Calculated properties

P diffusion into the Si/Ti-terminated TiSi(210) surface (axes b < c < a, 1.0 P atoms/nm², from its most stable site on the surface to that up to 2.15 Å deep) was studied in BEEF-vdW + harmonic transition-state theory on rescaled rev-vdW-DF2 geometries and vibrations (remark: not checked against measurements; a lower route may have been missed; the saddle leads to a state with a displaced host atom), where its lg(k/s⁻¹) at 200 °C equals -19.3, its lg(k/s⁻¹) at 300 °C equals -13.8 and its lg(k/s⁻¹) at 400 °C equals -9.9. The reaction Ge-Se + NH3 → Ge-NH2 + H-Se of one molecule with one Ge-Se bond in GeSe glass (one representative reaction site, 2.4 Å bond, target Ge linked to 2 Se and 2 Ge, leaving-group Se linked to 2 Ge at 96° to that bond) was studied in transition-state theory on r²SCAN+rVV10 (remark: not checked against measurements; a learned potential made the glass; other bonds change too; may be several orders of magnitude too high; the highest of 2 saddles; includes the molecule's move from another atom, where it may react more easily; rough, as the saddle's unstable mode wasn't resolved; the attacked bond doesn't fully break; no tunnelling or back reaction), where its log10 of the reaction rate constant k in s⁻¹ at 25 °C, starting from the molecular precursor state beside the bond equals -15.8. Within transition-state theory on r²SCAN+rVV10, the reaction Ga-O + H2 → Ga-H + H-O of one molecule with one Ga-O bond in amorphous Ga2O3 (at one 1.84 Å bond picked as typical, with the attacked Ga bonded to 5 O, and the leaving O to 3 Ga at angles of 99° and 129° to the bond) (remark: not checked against measurements; a learned potential made the glass; other bonds change too; the search is unsure in glasses with a metal; reducing the cations instead may be far more favourable; the attacked bond doesn't fully break; no tunnelling or back reaction) is found to have a log10 of the reaction rate constant k in s⁻¹ at 400 °C, starting from the molecular precursor state beside the bond of -3.7, a log₁₀ of the pseudo-first-order rate constant per bond in s⁻¹, in equilibrium with gas at 1 bar and 400 °C of -9.7, a log10 of the reaction rate constant k in s⁻¹ at 900 °C, starting from the molecular precursor state beside the bond of 2.8 and a log₁₀ of the pseudo-first-order rate constant per bond in s⁻¹, in equilibrium with gas at 1 bar and 900 °C of -2.8. Within r²SCAN+rVV10 + harmonic transition-state theory on rescaled rev-vdW-DF2 geometries and vibrations, O diffusion into the Ni/Si-terminated NiSi(010) surface (axis convention b < a < c, θ(O) = 1.7 nm⁻², hop from the preferred site 0–2.15 Å deep to the preferred site 2.15–4.3 Å deep) (remark: not checked against measurements; rough, as the saddle is mainly a motion of other atoms; the saddle leads to a state with a displaced host atom) is found to have a lg(k/s⁻¹) at 200 °C of 6.7, a lg(k/s⁻¹) at 300 °C of 7.8 and a lg(k/s⁻¹) at 400 °C of 8.6. Within r²SCAN+rVV10 + harmonic transition-state theory on rescaled rev-vdW-DF2 geometries and vibrations, inward diffusion of Cl at the Cu(100) surface (1.7 Cl atoms/nm², from its most stable site on the surface to that 2.15 to 4.3 Å deep) (remark: not checked against measurements; a lower route may have been missed; the saddle leads to a state with a displaced host atom) is found to have a lg(k/s⁻¹) at 200 °C of -56.9, a lg(k/s⁻¹) at 300 °C of -45.0 and a lg(k/s⁻¹) at 400 °C of -36.6. The reaction Na-O + NH3 → Na-NH2 + H-O of one molecule with one Na-O bond in amorphous Na2Si2O5 (at one 2.27 Å bond picked for a low transition state, with the attacked Na bonded to 4 O, and the leaving O to 1 Si and 3 Na at angles of 88°, 120° and 139° to the bond) was studied in transition-state theory on r²SCAN+rVV10 (remark: not checked against measurements; a learned potential made the glass; other bonds change too; may be several orders of magnitude too high; the search is unsure in glasses with a metal; rough, as the saddle's unstable mode wasn't resolved; a higher saddle may lie on the way; no tunnelling or back reaction), where its log10 of the reaction rate constant k in s⁻¹ at 25 °C, starting from the molecular precursor state beside the bond equals -6.5. S outdiffusion at Ir(211) (stepped surface) (S coverage 1.4 nm⁻², lowest-energy subsurface site (depth ≤ 2.15 Å) → lowest-energy adsorption site) was studied in rev-vdW-DF2 + harmonic transition-state theory (remark: not checked against measurements; a host atom moved far off its site; the saddle leads to a state with a displaced host atom), where its lg(k/s⁻¹) at 200 °C equals 12.0, its lg(k/s⁻¹) at 300 °C equals 12.2 and its lg(k/s⁻¹) at 400 °C equals 12.4. F outdiffusion at Rh(211) (stepped surface) (4 F adatoms per cell (5.6 nm⁻²), the most weakly bound one resurfacing from its preferred site at most 2.15 Å deep to its preferred surface site while the rest remain adsorbed) was studied in BEEF-vdW + harmonic transition-state theory on rescaled rev-vdW-DF2 geometries and vibrations (remark: not checked against measurements; metastable, as a structure with a displaced host atom lies lower; the saddle leads to a state with a displaced host atom; almost no barrier, so only a formal rate), where its lg(k/s⁻¹) at 200 °C equals 13.0, its lg(k/s⁻¹) at 300 °C equals 13.1 and its lg(k/s⁻¹) at 400 °C equals 13.1. Within BEEF-vdW + harmonic transition-state theory on rescaled rev-vdW-DF2 geometries and vibrations, outward diffusion of B at the Si-terminated PtSi(011) surface (axes b < a < c, 1.3 B atoms/nm², from its most stable site 2.37 to 4.73 Å deep to that up to 2.37 Å deep) (remark: not checked against measurements; a host atom moved far off its site) is found to have a lg(k/s⁻¹) at 200 °C of 1.9, a lg(k/s⁻¹) at 300 °C of 3.8 and a lg(k/s⁻¹) at 400 °C of 5.2.